Computed values

4H hexagonal silver (under uniaxial strain of +1.2% in the [11-20] direction) was studied in EAM (force field), where its lowest optical phonon at the zone centre (negative if imaginary) equals 54.28 cm⁻¹. Within HSE06, GaAlB2P4 (Pm) is found to have a lowest optical phonon at the zone centre (negative if imaginary) of 93.42 cm⁻¹. Ca6SeSTe4 (C2/m) (on the lattice of Sr6SeSTe4) was studied in PBEsol, where its lowest optical phonon at the zone centre (negative if imaginary) equals 52.94 cm⁻¹, its mean electronic relative permittivity equals 6.107 and its long-wavelength refractive index (mean over directions) equals 2.471. Within r²SCAN, CuPt-ordered In0.5Al0.5P (-3% (0001) biaxial strain) is found to have a lowest optical phonon at the zone centre (negative if imaginary) of 78.93 cm⁻¹, a mean lattice thermal conductivity at 300 K of 44.04 W/(m K), a lattice thermal conductivity across the c axis at 300 K of 48.10 W/(m K), a lattice thermal conductivity along the c axis at 300 K of 35.92 W/(m K) and a mean lattice thermal conductivity at 300 K with a single isotope of each element of 44.23 W/(m K).